compound & symmetry & case & theory & result \\
\hline
rhombohedral Sb & - & -0.5% biaxial strain in the (0001) plane & PET-MAD-S 1.6 (machine-learned potential) & E$_{strain}$ 0.336 meV atom⁻¹; average in-plane stress (σ$_{xx}$ + σ$_{yy}$)/2 (tensile > 0) -0.333 GPa \\
ordered FeS$_{0.5}$Se$_{0.5}$ & - & sheet, +3% uniaxial strain along a shortest lattice vector, other dimensions held & DFT (PBEsol) & E$_{strain}$ 6.547 meV atom⁻¹; uniaxial stress (tension positive) 2.372 N/m \\
rhombohedral Pd$_{3}$GaBiS$_{2}$ & No. 166 & +3% biaxial strain in the (10-10) plane, other dimensions held & SevenNet-l3i5 (machine-learned potential) & E$_{strain}$ 9.033 meV atom⁻¹; average in-plane stress (σ$_{xx}$ + σ$_{yy}$)/2 (tensile > 0) 2.252 GPa \\
Pb3SnSe4 & P4/mmm & +1.6% uniaxial strain along [110] & DFT (PBE) & E$_{strain}$ 2.422 meV atom⁻¹; uniaxial tensile stress (negative in compression) 1.630 GPa \\
LiLaBi2O7 & I-4m2 & +1.8% shear strain between [100] and [001] & DFT-LDA & E$_{strain}$ 0.273 meV atom⁻¹; shear stress component 0.354 GPa \\
cubic BaSrTi$_{2}$O$_{6}$ & No. 225 & +1.5% biaxial strain in the (111) plane & rigid-ion Morse (force field) & E$_{strain}$ 6.366 meV atom⁻¹; average in-plane stress (σ$_{xx}$ + σ$_{yy}$)/2 (tensile > 0) 5.311 GPa \\
Ba2AlTaO6 & P4/mmm & +3.6% shear strain between [100] and [001] & r2SCAN meta-GGA & E$_{strain}$ 6.941 meV atom⁻¹; shear stress component 4.801 GPa \\
A-type Lu$_{2}$O$_{3}$ & No. 164 & +1.5% biaxial strain in the (0001) plane & DFT (PBEsol) & E$_{strain}$ 4.949 meV atom⁻¹; average in-plane stress (σ$_{xx}$ + σ$_{yy}$)/2 (tensile > 0) 4.350 GPa \\